Formula, System, Functional, Result
"single Cs atom on Se-deficient freestanding monolayer 1T-HfSe2, one Se atom removed from the top surface", where it lands from above, r2SCAN+rVV10, Bader partial charge of cesium 0.87 e; Cs magnetic moment (Hirshfeld) 0.01 μ_B; total spin moment M_tot 1 μ_B; nearest-neighbor Cs–Se distance 3.98 Å; nearest-neighbor Cs–Hf distance 4.31 Å
"one Cs atom on a free-standing 1H-MoSe2 monolayer with an Se tetravacancy, two adjacent sites vacant in both the top and bottom faces", where it lands, r2SCAN+rVV10, Bader partial charge of cesium 0.87 e; Cs magnetic moment (Hirshfeld) 0.00 μ_B; total spin moment M_tot 1 μ_B; nearest-neighbor Cs–Se distance 3.46 Å; nearest-neighbor Cs–Mo distance 4.17 Å